Simulation summary

* amorphous SiO<sub>2</sub> bearing 4.1 OH groups per square nanometer, N atom (in a molecule with no bond to the surface; bonded to H, C and Si; accepting an H bond from O) of intact adsorbed SiH2(NHtBu)2, adsorbate coverage of 0.69 per nm²: r2SCAN ΔSCF on r2SCAN+rVV10 geometries (remark: not checked against measurements; one small patch, and a learned potential made the glass; the surface is metastable, as it has a lower form) core-level N 1s binding-energy shift (relative to N bonded to H, C and Si in gaseous SiH2(NHtBu)2) 0.38 eV, initial-state part of the N 1s shift (relative to N bonded to H, C and Si in gaseous SiH2(NHtBu)2) 1.15 eV, final-state (screening) part of the N 1s shift (relative to N bonded to H, C and Si in gaseous SiH2(NHtBu)2) -0.77 eV